Simulation summary

Au2Ag8In (C2/m) was studied in AM05 (remark: doubtful: it includes the strain energy of another functional's geometry), where its formation energy equals -0.05 eV per atom. SrMgIrO6 (P312) was studied in GGA-PBEsol, where its formation energy equals -1.56 eV per atom.